Computed values

Within DFT (PBE), the (001) surface of Ni2GeSi (space group P21/m) (11.5 Å film) is found to have a WF of 4.44 eV. Within PBE+D3(BJ), As substituting for Te in CaTe2 (space group Pa-3) (1 in 16) is found to have a theoretical max. energy gap near EF of 1.214 eV and a theoretical highest occupied to lowest unoccupied eigenvalue gap of 0.000 eV. An In substitutional on Cd (site 2 of 2) in CdZn₂Se₃ (space group #156) (substitution level 1/6) was studied in DFT (r2SCAN), where its a equals 4.095 Å, its c-axis lattice parameter equals 20.58 Å, its ⟨d⟩ from the doped site to its 4 NNs equals 2.707 Å and its relative variation of the volume per atom equals 0.880 %. Within DFT (PBEsol), the (112̄0) surface of hexagonal diamond Si (space group #194) (H-capped slab of thickness 7.6 Å) is found to have a conduction band minimum below the vacuum level of 3.30 eV. Within rev-vdW-DF2, a Ta substitutional on Mo in WMoTe₄ (space group #187) (substitution level 1/4) is found to have an a of 3.559 Å, a c-axis lattice parameter of 13.93 Å, a ⟨d⟩ from the doped site to its 6 NNs of 2.768 Å and a relative variation of the volume per atom of 0.210 %. A sheet of beta-MgCl2 (space group P-3m1) (1 layer) was studied in PBE0@PBE, where its ionization potential (IP) equals 9.60 eV. The (001) surface of KNa₂SbS₄ (space group #121) (11.7 Å thick layer) was studied in DFT (PBE), where its E_surf equals 0.15 J m⁻². Within PET-OMat-S (machine-learned potential), the (112̄0) surface of In₃GaP₄ (space group #160) (4.1 Å thick layer) is found to have an E_surf of 0.46 J m⁻². Within DFT (PBEsol), a neutral C interstitial in C5Si (space group P3m1) (under +0.75% of biaxial strain in the (0001) plane ({111} on the underlying cubic axes), 54-atom cell) is found to have a displacement d_max of the most displaced host atom of 0.473 Å. A neutral P vacancy (site 1 of 2) in CdP2 (space group Pna21) (24-atom cell, Cd-rich) was studied in PET-OMat-S (machine-learned potential), where its energy of formation equals 1.51 eV. Within DFT (PBEsol), the (001) surface of GaAlS₃ (space group #12) (13.5 Å thick layer) is found to have a theoretical smallest valence-to-conduction band gap at the same k-point of 1.386 eV. Within DFT (PBEsol), PdNiGe (space group #129) is found to have an enthalpy of formation of -0.51 eV per atom. The (010) surface of M'-YTaO₄ (space group #13) (5.5 Å thick layer) was studied in MACE-MPA-0 (machine-learned potential), where its E_surf equals 0.52 J m⁻². A neutral Zr vacancy in ZrTi2N3 (space group P-3m1) (24-atom cell, from the pure elements) was studied in DFT (PBEsol), where its energy of formation equals 3.19 eV. The (001) surface of PbSO3 (space group Pnma) (6.8 Å film) was studied in DFT (LDA), where its ionization potential (IP) equals 6.33 eV. Hf₆CoNi₃Si₆ (space group #8) was studied in DFT (r2SCAN), where its enthalpy of formation equals -0.88 eV per atom. The (010) surface of GaB2N2As (space group Cm) (7.5 Å film) was studied in PBE+D3(BJ), where its conduction band minimum below the vacuum level equals 3.90 eV. Within SevenNet-0 (machine-learned potential), a neutral missing Mn atom in MnS (space group #166) (28-atom simulation cell, S-rich chemical potentials) is found to have an energy of formation of -1.04 eV. A neutral S-on-Mo antisite (site 2 of 2) in WMo₃S₆Se₂ (space group #187) (supercell of 36 atoms) was studied in PBE+D3(BJ), where its mean outward relaxation of the nearest neighbours around the defect equals 0.051 Å and its displacement d_max of the most displaced host atom equals 0.092 Å. NbNiSi (space group #216) was studied in r2SCAN+rVV10 (remark: doubtful), where its DOS within ~0.4 eV of EF equals 0.786 states/eV per atom. SnGe2N4 (space group P21/m) was studied in RPBE (remark: doubtful: it includes the strain energy of another functional's geometry), where its enthalpy of formation equals 0.32 eV per atom. Within DFT (PBEsol), the (112̄0) surface of Be₃CdS₃Se (space group #160) (5.4 Å thick layer) is found to have a theoretical smallest valence-to-conduction band gap at the same k-point of 1.713 eV. Within DFT (PBEsol), Cu₂CdSnO₄ (space group #12) (remark: without LO-TO splitting) is found to have a highest optical phonon frequency at Γ of 655 1/cm. CdSnMoO₆ (space group #149) was studied in PET-OMat-S (machine-learned potential), where its stiffness matrix element C44 equals 23.74 GPa, its Poisson's ratio from the Hill-averaged bulk and shear moduli equals 0.342, its longitudinal acoustic velocity (polycrystalline average) equals 5.099 km/s, its polycrystalline transverse sound velocity equals 2.501 km/s and its ΘD (elastic) equals 352.9 K.